PBEsol run on Sn5S2SeTe2 in C2/m, #12 finished: volume = 27 Å³ per atom
vdW-DF-C09 run on AgBrCl in P21/m finished: density of states N(E) averaged over approximately EF ± 0.2 eV = 0.794 states/eV per atom, modulus of rigidity (Hill average) = 7.93 GPa, Hill Young's modulus EH = 21.55 GPa, isotropic Poisson ratio (VRH) = 0.359